Calculated properties

When an isolated pair of neutral Tc and Re atoms (lowest electronic state found, relative to the separate atoms) is calculated with scalar-relativistic Hartree-Fock (remark: not checked against measurements), the interaction energy (0.8 Å apart) is 647.1 eV, the interaction energy (0.9 Å apart) is 381.8 eV and the interaction energy (1 Å apart) is 228.2 eV.
When the isolated neutral Re–Os diatomic system (lowest-lying state found, measured from the free-atom dissociation limit) is calculated with scalar-relativistic MP2 (remark: not checked against measurements), the interaction energy (0.45 Å apart) is 7505.9 eV and the interaction energy (0.5 Å apart) is 5279.4 eV.
We ran scalar-relativistic ωB97M-V on the isolated neutral Re–Ir diatomic system (lowest-lying state found, measured from the free-atom dissociation limit) (remark: not checked against measurements) and found that its interaction energy (0.45 Å apart) is 7594.6 eV, its interaction energy (0.5 Å apart) is 5333.3 eV, its interaction energy (0.6 Å apart) is 2695.7 eV, its interaction energy (0.7 Å apart) is 1473.4 eV, its interaction energy (0.8 Å apart) is 840.2 eV and its interaction energy (0.9 Å apart) is 491.9 eV.
When an isolated pair of neutral Lu and Pb atoms (lowest electronic state found, relative to the separate atoms) is calculated with scalar-relativistic r2SCAN (remark: not checked against measurements; lacks spin-orbit coupling, which matters here), the interaction energy (1.2 Å apart) is 138.8 eV, the interaction energy (1.3 Å apart) is 92.47 eV, the interaction energy (1.4 Å apart) is 61.84 eV, the interaction energy (1.5 Å apart) is 41.40 eV, the interaction energy (1.6 Å apart) is 27.64 eV and the interaction energy (1.8 Å apart) is 11.95 eV.
We ran scalar-relativistic CCSD(T) on the isolated neutral Ta–Pb diatomic system (lowest-lying state found, measured from the free-atom dissociation limit) (remark: not checked against measurements; lacks spin-orbit coupling, which matters here) and found that its interaction energy (2.2 Å apart) is -0.260 eV and its interaction energy (2.4 Å apart) is -1.381 eV.
We ran scalar-relativistic CCSD(T) on the isolated neutral Hf–Tl diatomic system (lowest-lying state found, measured from the free-atom dissociation limit) (remark: not checked against measurements) and found that its interaction energy (0.9 Å apart) is 526.9 eV, its interaction energy (1 Å apart) is 326.4 eV and its interaction energy (1.1 Å apart) is 208.0 eV.